{"formula": "CH3C on Si-terminated h-MoSi2(10-11)", "xc": "rev-vdW-DF2", "d_min(C–Si), adsorbate C to surface Si [Å]": 1.92, "d_min(C–Mo), adsorbate C to surface Mo [Å]": 2.62, "r(C–C) within the adsorbate [Å]": 1.53, "length of the C–H bond in the adsorbed state [Å]": 1.10}
{"formula": "clean m-HfO2(-111) surface with an adsorbed Al_5 cluster", "case": "lowest-lying isomer found, unreacted with the support", "xc": "rev-vdW-DF2", "remark": "the same calculation in r2SCAN+rVV10 missed its lab check; rests on an intact structure that is metastable against reacting with the surface", "energy gain per atom on clustering of isolated adatoms (positive if clustering is favourable) [eV]": 0.49, "E_detach (one atom to an isolated adatom) [eV]": 0.69}
{"formula": "3.12 cat.% Y + 3.12 cat.% Sc co-doped tetragonal ZrO2 (P42/nmc) with compensating O vacancies on 1.56% of O sites", "case": "fully relaxed, single Zr30YScO63 SQS", "xc": "r2SCAN+rVV10", "calculated density [g/cc]": 5.997, "effective polar-mode frequency [1/cm]": 219}
{"formula": "amorphous In-Ga-O with In:Ga = 3:1", "case": "In atom (bonded to 6 O at 2.14 to 2.34 Å), sample 1, generated by quenching, no defect introduced", "xc": "r2SCAN with semicore states", "remark": "such values missed their lab check, which had only other elements; a learned potential made the glass", "¹¹⁵In C_Q [MHz]": -144}
{"formula": "pristine Mo(110)", "case": "bis(tert-butylimido)bis(dimethylamido)molybdenum adsorbed on a full inhibitor layer of butylphosphonic acid (bound by BuPO3H2 → PC4H10O3* + ½ H2; 5.9 per nm²), in-plane cell area 1.54 nm²", "xc": "r2SCAN+rVV10", "minimum interatomic distance between C of the adsorbed molecule and H of the inhibitor layer [Å]": 2.70, "h(Mo) of the precursor above the uppermost heavy atom of the unperturbed layer [Å]": 4.5, "total Bader charge of the adsorbed molecule [e]": 0.01}
{"formula": "homogeneous gas-phase silylation step SiH(CH3)3 + Si2H6 → CH3SiH(CH3)SiH3 + SiH3CH3", "xc": "ωB97X-D3(BJ)", "Si–C bond distance (reacting bond, first reactant) [Å]": 1.87, "MBO(Si–C) for the reacting bond in the first reactant": 1.11, "Hirshfeld partial charge on the Si atom of the first reactant [e]": 0.36, "d(Si–Si) of the reacting bond in the second reactant [Å]": 2.33, "order of the reacting silicon-silicon bond in the second reactant from Mayer analysis": 0.95, "Hirshfeld charge q(Si) at the reaction centre of the second reactant [e]": 0.2}
{"formula": "hydroxylated ZrO2(-111) in the monoclinic phase, with 4.5 bridging OH/nm²", "case": "reaction butanal → C4H8O* (in which its C bonds to the surface's O), 1.33 nm² periodic slab, gas held at 10 Pa", "xc": "transition-state theory on optB88-vdW//r2SCAN+rVV10", "remark": "r2SCAN+rVV10 missed its lab check on sticking probabilities; a higher saddle may lie on the way; includes a rearrangement of the surface; no saddle was found", "log10(forward TOF / s⁻¹) at 250 °C, without the back reaction": 4.4}
{"formula": "short-circuited VN(001)/wurtzite AlN(0001)/VN(001) capacitor", "case": "8 cation layers thick, rock-salt VN strained to match the film, abrupt interfaces, single domain", "xc": "PBEsol with a finer k-mesh on r2SCAN+rVV10 geometries", "remark": "the same calculation in r2SCAN+rVV10 missed its lab check; the electrode is strained by up to 7.3%; an electrode reconstructed; sensitive to spin; includes any change in the interface's bonding", "Φn(P away from electrode) − Φn(P toward electrode) [eV]": -0.12}
{"formula": "InGaZnO4", "sg": "P2/m", "case": "Cr on Ga's site, with its cations ordered, in its lowest form at each charge", "xc": "DD-r2SCAN", "remark": "the supercell may bias an open shell's anisotropy; not checked against measurements", "biaxial strain coefficient of the formation energy ((001) plane, tensile strain positive) in charge state +1, Fermi energy at the valence-band maximum [meV/%]": 66, "dE^f/dε under [100] uniaxial tension, charge state +1, EF = EV [meV/%]": 10}
{"formula": "the reaction AlCpI2* → AlCpI* + I* on Al-terminated θ-CuAl2(001)", "xc": "RPBE//rev-vdW-DF2", "remark": "an adsorbate has partly split", "reaction barrier measured from the adsorbed reactant [eV]": 0.17}
{"formula": "amorphous Ga-Zn-O with Ga:Zn = 1:1", "case": "O atom (bonded to 3 Ga; 3.12 Å from the defect) at an O vacancy (charge 0; the missing O was bonded to 2 Ga and 1 Zn; nearest metals Zn at 1.6 Å, Ga at 1.6 Å, Ga at 2.7 Å, Zn at 3.7 Å and Ga at 3.7 Å)", "xc": "HSE06 on r2SCAN geometries", "remark": "such values missed their lab check; a learned potential made the glass; the sign means little, as η is near 1", "¹⁷O quadrupole coupling constant (C_Q) [MHz]": -6.57}
{"formula": "titanium(III) nitride", "sg": "No. 225", "case": "Co-on-N substitution (Co_{N})", "xc": "optB86b-vdW on r2SCAN geometries", "remark": "not checked against measurements", "solution energy of Co relative to bulk Co and N2 [eV]": 5.70}
{"formula": "gas-phase reaction WF6(SMe2) → WF6 + Me2S", "xc": "CCSD(T)//PBE0-D3(BJ)", "DH_298 (bond dissociation enthalpy) [kJ mol⁻¹]": 6.9}
{"formula": "Au on Ti's site in amorphous Ti42C17N41", "case": "mean over sites", "xc": "PBEsol on r2SCAN geometries", "remark": "not checked against measurements; a learned potential made the glass; some hops don't start from their lowest state; only 2 sites gave a value; sites were chosen for an easy hop of the host's atom", "hopping barrier to a neighbouring vacant Ti site [eV]": 0.16}
{"formula": "copper", "sg": "No. 225", "case": "substitutional Al-S pair (both on Cu sites), 108-site supercell, pair separation 5.13 Å, ideal site separation 5.05 Å, 1 common host neighbor", "xc": "PBEsol on rescaled r2SCAN geometries", "remark": "the same calculation in r2SCAN missed its lab check on indium's pairs in Cu and Ag", "binding energy Eb (positive values indicate an attractive interaction) [eV]": 0.015}
{"formula": "H-covered Ru(0001) (1 ML, fcc sites)", "case": "reaction MoO2Cl2 → MoO2Cl* + Cl*, 1.01 nm² periodic slab, gas held at 10 Pa", "xc": "transition-state theory on r2SCAN+rVV10", "remark": "this method missed its lab check on sticking probabilities; a lower path may exist; another reaction may be faster; the product can fall back, so it assumes a further step that takes 1 s", "log10 of the net rate per site in s⁻¹ at 150 °C, for this reaction in the absence of competing ones": -9.4, "log10 of the net rate per site in s⁻¹ at 250 °C, for this reaction in the absence of competing ones": -10.1, "log10 of the net rate per site in s⁻¹ at 350 °C, for this reaction in the absence of competing ones": -10.6, "log10 of the net rate per site in s⁻¹ at 450 °C, for this reaction in the absence of competing ones": -10.9}